DFT results

gas-phase dissociative ionization e⁻ + P(tBu)Cl2 → PCl2 + tBu⁺ + 2 e⁻
functional: PBE0-D3(BJ)//ωB97X-D3(BJ)
remark: not checked against measurements
Eth (thermochemical, 0 K): 9.32 eV

the gas-phase dissociative ionization e⁻ + ZrF4(SMe2) → ZrF4 + Me2S⁺ + 2 e⁻
functional: ωB97M-V//ωB97X-D3(BJ)
remark: not checked against measurements
Eth (thermochemical, 0 K): 9.28 eV

gas-phase ion-pair formation e⁻ + TeCl(OMe) → Te(OMe)⁺ + Cl⁻ + e⁻
functional: r2SCAN-D4//ωB97X-D3(BJ)
remark: not checked against measurements
Eth (thermochemical, 0 K): 7.43 eV

Br⁻ formation from gaseous SbHBr by electron-induced ion-pair dissociation, leaving SbH⁺
functional: r2SCAN-D4//ωB97X-D3(BJ)
remark: not checked against measurements
Eth (thermochemical, 0 K): 8.22 eV

dissociative attachment process e + Ir(O)H → H + IrO⁻ in the gas phase
functional: PBE0-D3(BJ)//ωB97X-D3(BJ)
remark: not checked against measurements
Eth (thermochemical, 0 K): 1.03 eV

gas-phase dissociative electron attachment e⁻ + YCl2(OEt) → YCl2⁻ + OEt
functional: B2GP-PLYP-D3(BJ)//ωB97X-D3(BJ)
remark: not checked against measurements; a structure keeps a stray imaginary mode
Eth (thermochemical, 0 K): 3.52 eV

the gas-phase dissociative electron attachment e⁻ + NHMe → CH2=NH + H⁻, parent molecule: methylaminyl radical
functional: r2SCAN-D4//ωB97X-D3(BJ)
remark: not checked against measurements
Eth (thermochemical, 0 K): 0.85 eV

gas-phase dissociative ionization e⁻ + SiCl2(OtBu) → SiCl(OtBu) + Cl⁺ + 2 e⁻
functional: PBE0-D3(BJ)//ωB97X-D3(BJ)
remark: not checked against measurements
Eth (thermochemical, 0 K): 15.88 eV

gas-phase dissociative ionization e⁻ + TiCl(OMe)2 → Ti(OMe)2 + Cl⁺ + 2 e⁻
functional: PBE0-D3(BJ)//ωB97X-D3(BJ)
remark: not checked against measurements
Eth (thermochemical, 0 K): 17.84 eV

gas-phase dissociative ionization e⁻ + TeH(OMe) → TeH + OCH3⁺ (rearranged) + 2 e⁻
functional: r2SCAN-D4//ωB97X-D3(BJ)
remark: not checked against measurements
Eth (thermochemical, 0 K): 9.25 eV

O⁻ formation from gaseous GeOI by electron-induced ion-pair dissociation, leaving GeI⁺
functional: PBE0-D3(BJ)//ωB97X-D3(BJ)
remark: not checked against measurements
Eth (thermochemical, 0 K): 9.95 eV

the gas-phase dissociative ionization e⁻ + TiCpCl3 → TiCpCl2 + Cl⁺ + 2 e⁻
functional: r2SCAN-D4//ωB97X-D3(BJ)
remark: not checked against measurements
Eth (thermochemical, 0 K): 16.89 eV

electron-impact fragmentation of W(CO)5(OH2) gas into the anion W(CO)5⁻ and the cation H2O⁺
functional: r2SCAN-D4//ωB97X-D3(BJ)
remark: not checked against measurements
Eth (thermochemical, 0 K): 10.93 eV

the gas-phase dissociative ionization e⁻ + MgCl(NHtBu) → Mg(NHtBu)⁺ (rearranged) + Cl + 2 e⁻
functional: r2SCAN-D4//ωB97X-D3(BJ)
remark: not checked against measurements
Eth (thermochemical, 0 K): 11.47 eV

CoCl(AsH3) + Cl⁻ channel of DEA to gaseous CoCl2(AsH3)
functional: CCSD(T)//ωB97X-D3(BJ)
remark: not checked against measurements
Eth (thermochemical, 0 K): 0.03 eV

the gas-phase dissociative ionization e⁻ + Fe(CO)4(OH2) → Fe(CO)4 + H2O⁺ + 2 e⁻
functional: B2GP-PLYP-D3(BJ)//ωB97X-D3(BJ)
remark: not checked against measurements; the double hybrid and the other functionals disagree; a ground state's spin is unsure; spin-contaminated
Eth (thermochemical, 0 K): 14.01 eV

the gas-phase dissociative electron attachment e⁻ + ZnEt2(PMe3) → ZnEt(PMe3) + C2H5⁻
functional: B2GP-PLYP-D3(BJ)//ωB97X-D3(BJ)
remark: not checked against measurements
Eth (thermochemical, 0 K): 3.14 eV

e + BHFCl → F + BHCl+ + 2e (dissociative ionization, gas phase)
functional: B2GP-PLYP-D3(BJ)//ωB97X-D3(BJ)
remark: not checked against measurements
Eth (thermochemical, 0 K): 14.69 eV

the gas-phase dissociative ionization e⁻ + SbCl5 → SbCl4 + Cl⁺ + 2 e⁻
functional: B2GP-PLYP-D3(BJ)//ωB97X-D3(BJ)
remark: not checked against measurements
Eth (thermochemical, 0 K): 15.25 eV

F⁺ fragment ion production via e⁻ + TeO2F → TeO2 + F⁺ + 2e⁻ in the gas phase
functional: r2SCAN-D4//ωB97X-D3(BJ)
remark: not checked against measurements
Eth (thermochemical, 0 K): 20.14 eV

the gas-phase ion-pair formation e⁻ + AlMe2Et → AlMe2⁺ + C2H5⁻ + e⁻
functional: CCSD(T)//ωB97X-D3(BJ)
remark: not checked against measurements
Eth (thermochemical, 0 K): 9.70 eV

dissociative attachment process e + GaCl2Br → Cl + GaClBr⁻ in the gas phase
functional: PBE0-D3(BJ)//ωB97X-D3(BJ)
remark: not checked against measurements
Eth (thermochemical, 0 K): 1.01 eV

e + RhFCl2 → F + RhCl2+ + 2e (dissociative ionization, gas phase)
functional: CCSD(T)//ωB97X-D3(BJ)
remark: not checked against measurements; a ground state's spin is unsure
Eth (thermochemical, 0 K): 13.02 eV

the gas-phase dissociative ionization e⁻ + HfCl4(OH2) → HfCl3(OH2)⁺ + Cl + 2 e⁻
functional: PBE0-D3(BJ)//ωB97X-D3(BJ)
remark: not checked against measurements
Eth (thermochemical, 0 K): 11.16 eV